In the lab, HgCl (I4/mmm) shows a density of 7.15 g/cm³ (calomel, tetragonal). We ran HSE06+D3 on mercury monochloride (I4/mmm, tetragonal) and found that its calculated E_g (direct) is 4.07 eV, its mass density is 7.25 g/cm³ and its energy above the lowest-energy combination of other phases is -91 meV/atom.
We ran r2SCAN+rVV10 on Na2AuBi (Cmcm) and found that its calculated E_g (direct) is 0.56 eV.
We ran HSE06 on Be₄IBrF₆ (C2, monoclinic) and found that its calculated E_g (direct) is 5.89 eV.
When hexagonal bismuth orthophosphate (P3₁21, trigonal) is calculated with r²SCAN, the calculated E_g (direct) is 5.00 eV.